When monoclinic V2Ti2S5Se3 (Pm, no. 6) (on the lattice of V2Sn2S5Se3) is calculated with r2SCAN+D3(BJ), the DOS within ~0.4 eV of EF is 0.497 states/eV per atom, the DOS spin polarization near EF is 70.07 % and the highest spin magnetic moment among all atomic sites is 1.396 Bohr magnetons.

When monoclinic NbWS2Se2 (Pm, no. 6) (+1.6% biaxial strain in the (001) plane, other dimensions held) is calculated with r2SCAN+D3(BJ), the DOS within ~0.4 eV of EF is 0.343 states/eV per atom, the ΔE vs. the undeformed cell is 7.424 meV/atom and the average of the two in-plane principal stresses (tension taken as positive) is 3.789 GPa.